Simulation summary

## splitting of surface-bound N2H4 into 2 surface-bound NH2 fragments on the (211) face of rhodium already carrying 2.8 CH2CHCH2 per square nanometer, 1.07 nm² cell
r2SCAN+rVV10//rev-vdW-DF2 results
remark: not checked against measurements; the slab's lower magnetic state isn't used
ΔE_rxn (species adsorbed separately): -1.75 eV

## the reaction Ta(CH2)* → Ta* + CH2* on N-terminated ε-TaN(10-11)
RPBE//rev-vdW-DF2 results
remark: this method puts whole depositions too far uphill
ΔE_rxn (species adsorbed separately): 0.44 eV

## reaction Hf(CH3O)(MeCp)* → Hf(CH3O)* + (MeCp)* on Hf/N-terminated HfN(100)
optB88-vdW//rev-vdW-DF2 results
remark: this method puts whole depositions too far uphill
ΔE_rxn (species adsorbed separately): 1.35 eV

## reaction cod* → cyclo[CH2CH2CHCHCH2CHCHCH]* + H* on Al/Cu-terminated θ-CuAl2(101), cod: 1,5-cyclooctadiene
rev-vdW-DF2 results
remark: not checked against measurements
ΔE_rxn (species adsorbed separately): 0.02 eV

## amorphous SiO2 with 4.1×10¹⁴ OH/cm², reaction O-H* + O-NbF4* → (O)2NbF3* + HF (later ligand exchange; following O-H* + NbF5 → O-NbF4* + HF; the grafted Nb is bonded to one O and one OH of the surface), 1.45 nm² cell
ωB97M-V//r2SCAN+rVV10 with a CCSD(T) cluster correction results
remark: not checked against measurements; one patch of a glass that a learned potential made
reaction energy including product desorption: 1.33 eV
energy of reaction to the adsorbed products (desorption not included): 1.05 eV
desorption energy of the gaseous product: 0.29 eV

## (OH + H)/AlN(10-10) (1 OH per top Al site, 1 H per top N site), etch step *Al + *OH + HI(g) → *Al-I + H2O(g) (HI turning OH into H2O), 0.93 nm² cell
rev-vdW-DF2//r2SCAN+rVV10 results
remark: not checked against measurements; the surface is metastable, as it has a lower form
net energy change from isolated reactants to isolated products: -0.04 eV
reaction energy from separated reactants to separated products at the most favorable site found: -0.04 eV

## reaction Ir(EtCp)* → Ir(cyclo[C(CH2CH2)CHCHCHCH])* + H* on Ir(100)
r2SCAN+rVV10//rev-vdW-DF2 results
remark: this method puts whole depositions too far uphill; an adsorbate's ring lies on the surface, and has nearly left its metal
ΔE_rxn (species adsorbed separately): -0.65 eV

## reaction SiH4* + Cl* → SiH3* + HCl* on Si-terminated PtSi(011) (axes b < a < c) precovered with 6.3 Cl per nm², 1.58 nm² cell
optB88-vdW//rev-vdW-DF2 results
remark: not checked against measurements; the layer rearranges into a higher form than its reference, and a lower one may exist; the surface itself rearranges
ΔE_rxn (species adsorbed separately): 0.03 eV

## the reaction SiF3N(CH3)2* → SiF2N(CH3)2* + F* on Ni/Si-terminated NiSi(010) (axes b < a < c)
optB88-vdW//rev-vdW-DF2 results
remark: not checked against measurements
ΔE_rxn (species adsorbed separately): -1.09 eV

## step in which adsorbed Al(C2H5)3Cl and adsorbed NiCl react to give adsorbed Al(C2H5)2Cl and adsorbed Ni(C2H5)Cl on Al-terminated Ni2Al3(10-11)
rev-vdW-DF2 results
remark: this method puts whole depositions too far uphill
ΔE_rxn (species adsorbed separately): -0.37 eV

## hydrogen-terminated germanium (110) with one Ge-H bond per top-layer atom, etch step (*Ge)(*GeH)GeCl2 + HCl(g) → (*Ge)GeCl3 + *GeH2 (HCl breaking the Ge-Ge chain bond; once the site has reacted with 1 HCl), 1.36 nm² cell
rev-vdW-DF2//r2SCAN+rVV10 results
remark: not checked against measurements; other bonds change too
reaction energy from separated reactants to product: -0.18 eV

## bond scission in adsorbed SiH2Cl yielding SiHCl* + H* on the Si/Ti-terminated (131) plane of the C54 polymorph of TiSi2 (Miller indices for a < b < c)
optB88-vdW//rev-vdW-DF2 results
remark: not checked against measurements
ΔE_rxn (species adsorbed separately): -0.25 eV